Cr5B3 (space group I4/mcm, #140) / r2SCAN / ωp,mid/ωp,max (principal values): 0.90 / flat-surface absorptance averaged over the solar spectrum: 37 % / visible light transmission (VLT) at 10 nm film thickness: 22 % / localized surface plasmon resonance quality factor −ε1/ε2 at 350 nm: 0.00 / reflectance (350 nm): 53 % / absolute reflectance anisotropy between polarizations at 350 nm: 3 points
Be2CaP2 (space group P-3m1, #164) / TASK / TASK-calculated energy separation between the lowest direct gap and the fundamental gap: 0.94 eV
Au2MgLi3(01-11) (space group P-3m1, #164) / r2SCAN / specific surface energy: 0.72 J m⁻²
GaAlSb2 (space group R3m) / HSE06 / HSE06 maximum zone-center phonon frequency without the non-analytical term correction: 324 1/cm / HSE06 IIR of the most intense line: 291 km/mol per formula unit / volume-normalised total infrared band strength at the HSE06 level: 5.74 km/mol per Å³ / strongest IR line intensity normalized to the sum of all IR intensities, calculated with HSE06: 43 % / position of the strongest IR peak (HSE06): 320 1/cm
TaCuO3 (space group C2/m, #12) / HSE06 / κL along a at room temperature (HSE06, BTE): 4.54 W/(m K) / κL along b at room temperature (BTE, HSE06): 3.53 W/(m K) / lattice thermal conductivity along the c axis at room temperature (BTE, HSE06): 4.74 W/(m K) / phonon MFP at 50% of cumulative κL at room temperature from the HSE06 Boltzmann transport equation: 67.6 nm / Tr(κL)/3 of the isotope-pure crystal at room temperature from the phonon Boltzmann equation with HSE06: 4.34 W/(m K) / τ_4ph⁻¹/τ_tot⁻¹ for heat-carrying phonons at room temperature (HSE06, Boltzmann equation): 11.7 %
MnCa4O5 (space group R-3m, #166), temperature: 300, grain: 50, mass of: Mn, mass: 40.1 / Boltzmann equation in r2SCAN, with Mn's mass set to 40.1 (remark: without scattering by spins) / Tr(κph)/3 at room temperature from the phonon Boltzmann equation at the r2SCAN level, with one atomic species assigned a different mass: 6.44 W/(m K) / r2SCAN Boltzmann-transport lattice thermal conductivity κl along the best-conducting direction at room temperature after mass substitution on one element: 7.12 W/(m K) / lattice thermal conductivity along the least conductive direction at room temperature (BTE, r2SCAN, one element's atomic mass modified): 5.10 W/(m K) / κL,max/κL,min at room temperature (r²SCAN, BTE, mass of one element modified): 1.39 / direction-averaged κL at room temperature without isotope scattering (r2SCAN phonon BTE, modified atomic mass for one element): 6.53 W/(m K) / r2SCAN phonon thermal conductivity in the a direction at room temperature from Boltzmann transport theory with one element's mass artificially altered: 7.12 W/(m K)
Ba3Ag8 (space group C2/m) / r2SCAN / average volume per atom: 27.5 Å³/atom
CoLa4(213) (space group I41/amd, #141), non-spin-polarized / r2SCAN+rVV10 / specific surface energy: 0.87 J m⁻²
Ga6Fe6Hf (space group Immm, #71) / r2SCAN / density: 8.60 g cm⁻³ / energy above the lowest-energy combination of other phases: -34 meV atom⁻¹ / cohesion energy: 4.20 eV per atom / DOS at the Fermi level: 0.37 per eV per atom
LiYF4 (YLF) (space group I41/a, #88) / r2SCAN0 / theoretical bandgap: 11.67 eV; vs experimental value: band gap = 10.5 eV
CsIOF4 (space group Pnma, #62) / r2SCAN+rVV10 / heat of formation: -1.95 eV per atom
LiNbF6 (lithium hexafluoroniobate) (space group R-3, #148) / r2SCAN / shear modulus: 19 GPa / elastic modulus: 37 GPa
Ge3Sb4O12 (space group I-43d) / HSEsol / net magnetization: 0.00 μ_B/atom
In2Zn3Te6 (space group Cm, #8) / HSE06 / theoretical bandgap: 1.52 eV
SnSc2Te4 (space group C2/m, #12) / r2SCAN / average volume per atom: 32.5 Å³/atom
Ba3MgTa2O9 (barium magnesium tantalate) (space group P-3m1, #164), gap: HSE06, wavelength: 589, thickness: 500 / r2SCAN with independent particles and HSE06's gap / difference in optical absorption threshold between polarizations: 0.01 eV / α at λ = 589 nm: 0.00 per μm / maximum theoretical power conversion efficiency (PCE) of a solar absorber layer 500 nm thick: 0.0 % / IPA optical dielectric constant: 4.14 / Abbe number: 37.4
Bi4In4K3 (space group I4/mmm, #139) / LDA / density: 6.16 g cm⁻³ / energy above the lowest-energy combination of other phases: 26 meV atom⁻¹ / DOS at the Fermi level: 0.28 per eV per atom
TiMgN2 (space group R-3m, #166), gap: HSE06, wavelength: 633, pitch: 285, height: 316 / an index that was given by hand (remark: with an index that was given by hand) / metalens zone efficiency at 633 nm: 80 % / n_film(633 nm): 3.15 / extinction coefficient k of the film at 633 nm: 0.00
InMgLiO3 (space group Imm2, #44) / r2SCAN / average volume per atom: 10.2 Å³/atom
NiAs-type BaO (space group P63/mmc), (10-10) surface / r2SCAN / specific surface energy: 0.70 J m⁻²
GaHfCu2(11-22) (space group P63/mmc, #194) / PBEsol / specific surface energy: 2.11 J m⁻²
ZnZr3N (space group Cmcm, #63) / r2SCAN / heat of formation: -1.01 eV per atom
HfO2 (space group P42/nmc) / r2SCAN, of the electrons alone, at long wavelengths / Δn: 0.109 / refr. index: 2.175; vs experimental value: HfO2 (phase not stated): refractive index = 2.08 (at 600 nm, 298 K)
SbB3O6(20-1) (space group C2, #5) / r2SCAN+rVV10 / ionization potential (IP): 7.82 eV